PdCoO2 delafossite by LDA => density of states within about 0.2 eV of the Fermi level 0.230 states/eV per atom, mean Fermi velocity 3.846 10⁵ m/s
CaAuAgIn [F-43m] by HSE => density of states within about 0.2 eV of the Fermi level 0.340 states/eV per atom, mean Fermi velocity 10.12 10⁵ m/s
PtCuAl, (110) thin film, ca. 8 Å thick by GGA-PBEsol => density of states within about 0.2 eV of the Fermi level 0.384 states/eV per atom
MgSc2O [#160], (11-20) slab, d_slab = 4.8 Å by v2-sregTM => density of states within about 0.2 eV of the Fermi level 1.221 states/eV per atom
VRh5 [Cmmm], (010) surface, 22.5 Å film by v2-sregTM => density of states within about 0.2 eV of the Fermi level 0.889 states/eV per atom
TiV2, (110) thin film, around 9 angstroms thick, outermost titanium swapped out for zirconium by HSE => density of states within about 0.2 eV of the Fermi level 1.101 states/eV per atom
CoTi2Ge2 [P4/mbm], (100) surface, 6.1 Å film by LDA => density of states within about 0.2 eV of the Fermi level 1.129 states/eV per atom
MgGdAg [#189] by BEEF-vdW (remark: not the ground state) => density of states within about 0.2 eV of the Fermi level 1.218 states/eV per atom, spin polarisation near the Fermi level -20.15 %, largest spin moment on one atom 6.827 μB
YIrZn [#63] by r²SCAN => density of states within about 0.2 eV of the Fermi level 0.462 states/eV per atom
Ni2AgSn, (100) thin film, film thickness ca. 9 Å, {0001} surface in the underlying hexagonal setting, Ge substitution at the outermost Sn positions by HSE12 => density of states within about 0.2 eV of the Fermi level 0.337 states/eV per atom
Sc6Sn2Si [#189], (10-10) slab, d_slab = 6.6 Å by r²SCAN => density of states within about 0.2 eV of the Fermi level 1.442 states/eV per atom
Au6Ag5Sn, (010) film, about 9 Å thick ({11-20} on the underlying hexagonal axes), with Li for the outermost Ag by HSE => density of states within about 0.2 eV of the Fermi level 0.290 states/eV per atom